| crystal | system | theory | remark | result |
|---|---|---|---|---|
| a-InGaZnO₄ obtained at a quenching rate of 3 K ps⁻¹ | In atom (bonded to 5 O at 2.06 to 2.51 Å), quenched, defect-free, sample ID 3 | DFT-r2SCAN | such values missed their lab check, which had only other elements; a learned potential made the glass | nuclear quadrupole interaction constant C_Q(¹¹⁵In) 175 MHz; quadrupole asymmetry parameter η 0.30 |
| alpha-quartz silica | Mg_Si-B_Si pair, charge 0, spin 1/2, about C1 symmetry, nucleus: Si with 4 O at 1.60 to 1.61 Å, 3.59 Å from the atom with the most spin | DD-PBE0 on HSE06 geometries | - | Voronoi spin population of the atom 0.000 electrons |